Computed values

PBE+D3(BJ) gives a (11-20)-oriented ZnCdS2 surface [P3m1, #156] (slab thickness = 7.9 Å) a computed minimum vertical band gap of 2.228 eV. PBEsol gives GaBP2 [P-4m2, #115] (remark: doubtful: the cell and its end members may not have kept one structure) a mixing enthalpy with respect to F-43m GaP and F-43m BP of 218.0 meV/atom. PBEsol predicts that a (11-20)-oriented AlInO3 surface [R3c, #161] (slab thickness = 10.3 Å) has a computed electronic band gap of 1.87 eV. MACE-MPA-0 (machine-learned potential) predicts that a (001)-oriented Ir surface (slab thickness = 11.5 Å) has a specific surface energy of 2.85 J m⁻².